DFT results

TiRu (Pm3̄m), Sc solute, Δμ_i ≤ 0 and vacancy E_f ≥ 0 as the only bounds on the rich limits, no limits from other compounds by optB86b-vdW on r2SCAN geometries (remark: the same calculation in r2SCAN missed its lab check; this route is in doubt) → Ru-rich equilibrium activation enthalpy of diffusion via V_Ti, with its most stable site as the zero of energy 4.53 eV, equilibrium activation energy for diffusion by the Ti vacancy mechanism, relative to its most stable site (Ti-rich limit) 6.06 eV
Ti₂N (P4₂/mnm), Ga solute, Δμ_i ≤ 0 and vacancy E_f ≥ 0 as the only bounds on the rich limits, no limits from other compounds by RPBE on r2SCAN geometries (remark: the same calculation in r2SCAN missed its lab check; this route is in doubt) → equilibrium activation energy for diffusion by the Ti vacancy mechanism, relative to its most stable site (Ti-rich limit) 5.72 eV, N-rich equilibrium activation enthalpy of diffusion via V_Ti, with its most stable site as the zero of energy 3.45 eV
TiSi₂ (Cmcm), Y solute, Δμ_i ≤ 0 and vacancy E_f ≥ 0 as the only bounds on the rich limits, no limits from other compounds by optB86b-vdW on r2SCAN geometries (remark: the same calculation in r2SCAN missed its lab check; this route is in doubt) → equilibrium activation energy for diffusion by the Ti vacancy mechanism, relative to its most stable site (Ti-rich limit) 8.14 eV, Si-rich equilibrium activation enthalpy of diffusion via V_Ti, with its most stable site as the zero of energy 6.45 eV
TiN (Fm3̄m), Bi solute, Δμ_i ≤ 0 and vacancy E_f ≥ 0 as the only bounds on the rich limits, no limits from other compounds by r2SCAN (remark: this method missed its lab check) → equilibrium activation energy for diffusion by the Ti vacancy mechanism, relative to its most stable site (Ti-rich limit) 5.32 eV, Ti-rich equilibrium activation enthalpy of diffusion via V_N, with its most stable site as the zero of energy 3.95 eV, N-rich equilibrium activation enthalpy of diffusion via V_Ti, with its most stable site as the zero of energy 3.11 eV, equilibrium activation energy for diffusion by the N vacancy mechanism, relative to its most stable site (N-rich limit) 10.60 eV